DFT results

crystal & case & functional & remark & result \\
\hline
cubic In$_{2}$O$_{3}$ & tin atom occupying an indium lattice site neighboring a magnesium atom occupying an indium lattice site, charge +1, spin 1/2, on the In site with 6 O at a mean 2.18 Å and the In site with 6 O at a mean 2.19 Å, about C1 symmetry, nucleus: In with 6 O at 2.16 to 2.29 Å, 2.29 Å from the atom with the most spin & r2SCAN on HSE06 geometries & - & ¹¹⁵In nuclear quadrupole coupling constant 156 MHz; integrated spin magnetization in the atom's Voronoi volume -0.005 electrons \\
Y on Hf's site in a stack of monoclinic HfO2(010) between TiN(001) electrodes with 3.7 more O per nm² & 2.8 Å from the electrode's outer plane at interface 1, at a site bonded to 6 O, 9.4×10¹³ per cm² & HSE06 & one site in one model & ΔN$_{Bader}$ of the electrode due to the defect (positive for electrons gained) -0.29; net atomic charge of Y from Bader analysis 2.27 e \\